Ga-substituted 3C-SiC (F-43m) at a doping level of 3.0×10²¹ atoms/cm³ (6.25% of C lattice positions), periodic array of neutral dopants, at the undoped r2SCAN lattice, site symmetry -43m by r²SCAN (remark: not checked against measurements) => average distance from Ga to its nearest neighbors 2.159 Å, off-site displacement of the gallium atom 0.00 Å, avg. NN bond length of the replaced host atom (undoped) 1.887 Å
Ga-substituted ZnO (P63mc, Zn-site dopant fraction 1.39%, dopant density 5.9×10²⁰ cm⁻³), periodic array of neutral dopants, at the undoped r2SCAN lattice, site symmetry 3m by r²SCAN (remark: not checked against measurements) => average distance from Ga to its nearest neighbors 1.872 Å, min. NN distance of Ga 1.871 Å, maximum Ga–ligand bond length 1.876 Å, off-site displacement of the gallium atom 0.00 Å, avg. NN bond length of the replaced host atom (undoped) 1.973 Å